* interstitial oxygen in amorphous indium gallium oxide (In:Ga = 2:1), at a site where it rests at charge 0 as a peroxide ion, with O bonded to Ga at 2.14 Å, In at 2.24 Å, In at 2.44 Å, and O bonded to Ga at 2.05 Å, In at 2.23 Å, In at 2.40 Å, In at 2.63 Å: HISS (remark: a learned potential made the glass; not checked against measurements, and a related check on crystals missed; a single hole may be bound too weakly; one site in one model) transition level below conduction band (0/-1) 1.35 eV, transition level below conduction band (-1/-2) 2.10 eV, transition level above valence band (0/-1) 2.12 eV, transition level above valence band (-1/-2) 1.38 eV